Sc6InBi (P4/mmm)
functional: r2SCAN meta-GGA
remark: metallic, and in good metals electrons carry most of the heat
ratio of bulk modulus to shear modulus: 1.68
longitudinal wave speed cL: 4.70 km/s
transverse sound velocity: 2.71 km/s
average sound speed v_avg: 3.01 km/s
TD: 312 K
amorphous limit of the lattice thermal conductivity: 0.68 W/(m K)

ordered Ba0.5Sr0.25Ca0.25Se (P2/m, monoclinic)
functional: r2SCAN+rVV10
elastic constant C46: 11.1 GPa

V6MoRu (P4/mmm)
functional: r2SCAN meta-GGA
shear modulus: 59.3 GPa
Young's modulus: 164 GPa
negative ratio of transverse to axial strain: 0.38
mass per unit volume: 7.76 g/cm³
bulk modulus of elasticity: 226 GPa
universal anisotropy index A^U: 1.2

La3 Pd4 Si2 (C2/m, monoclinic)
functional: r2SCAN meta-GGA
La 5d orbital occupancy per atom: 2.0
lanthanum 5d band centre (filled states only, Fermi level at zero): -2.30 eV
La 4f orbital occupancy per atom: 0.2
lanthanum 4f band centre (filled states only, Fermi level at zero): -2.02 eV
Pd 4d orbital occupancy per atom: 9.2
palladium 4d band centre (filled states only, Fermi level at zero): -3.49 eV

Ba2 Mn1 S6 Ti1 (R-3m, rhombohedral)
functional: HSE06 hybrid DFT
theoretical Eg: 0.27 eV

La5Ir2O12 (C2/m)
functional: r2SCAN shifted to the HSE06 gap
theoretical absorption edge offset above Eg: 0.06 eV
threshold energy for direct absorption of 10 per micrometer: 0.94 eV
direct contribution to the absorption coefficient at 589 nm: 0.32 per μm
photovoltaic efficiency limit of a 0.5 μm film from direct optical transitions: 19.8 %

BaAu5Ga2 (Pnma)
functional: r2SCAN meta-GGA
main component Vzz of the EFG tensor at Ba: -3.37 ×10²¹ V/m²
ηQ(Ba): 0.92
absolute value of eQV_zz/h at the barium nucleus: 19.2 MHz
highest nuclear quadrupole resonance frequency of barium: 10.9 MHz

HfMnAl5 (P4/mmm)
functional: r2SCAN meta-GGA
unscreened intraband plasma energy: 2.66 eV
lowest principal unscreened plasma frequency: 2.32 eV
lowest plasmon energy ħω_pl: 17.02 eV
−Re(ε)/Im(ε) at a wavelength of 633 nm: 0.09
percentage of solar radiation absorbed by an opaque slab: 41 %
visible light transmittance of a 10 nm film: 22 %

In3 La1 (Pm-3m, cubic)
functional: r2SCAN meta-GGA
5d-projected local density of states at the Fermi level per eV per lanthanum atom: 0.66
4f-projected local density of states at the Fermi level per eV per lanthanum atom: 0.16
5s-projected local density of states at the Fermi level per eV per indium atom: 0.12
5p-projected local density of states at the Fermi level per eV per indium atom: 0.35

Al1 Ga6 La2 (P-3m1, trigonal)
functional: r2SCAN meta-GGA
remark: metallic, and in good metals electrons carry most of the heat
ratio of bulk modulus to shear modulus: 1.56
longitudinal wave speed cL: 4.58 km/s
transverse sound velocity: 2.69 km/s
average sound speed v_avg: 2.99 km/s
TD: 325 K
amorphous limit of the lattice thermal conductivity: 0.74 W/(m K)

La2 O5 S2 Ti2 (I4/mmm, tetragonal)
functional: r2SCAN meta-GGA
O 2p orbital occupancy per atom: 4.8
O 2p-band center vs. VBM (occupied states): -3.55 eV
S 3p orbital occupancy per atom: 4.6
S 3p-band center vs. VBM (occupied states): -1.43 eV

Ge2 Os1 (C2/m, monoclinic)
functional: r2SCAN meta-GGA
theoretical band gap with SOC: 0.00 eV

Ag1 C2 Na3 O6 (C2/m, monoclinic)
functional: r2SCAN meta-GGA
mean atomic volume: 11.7 Å³/atom

Cl4 Ga1 Y1 (C2/c, monoclinic)
functional: r2SCAN+rVV10
electron effective mass me* along the b direction: 1.0 m_0
effective electron mass at 6° to the ab-plane normal: 1.4 m_0
effective mass mn* for electrons 6° away from the a axis: 2.8 m_0

CrSeI (Cmcm)
functional: r2SCAN+rVV10
c-axis electron effective mass: 0.25 m_0
electron mass parallel to the a-axis: 5.3 m_0
electron effective mass me* along the b direction: 15 m_0

Ba2 Mn1 O24 Sr6 Ti7 (Cmm2, orthorhombic)
functional: r2SCAN+U
absolute value of eQV_zz/h at the manganese nucleus: 1.74 MHz
highest nuclear quadrupole resonance frequency of manganese: 0.484 MHz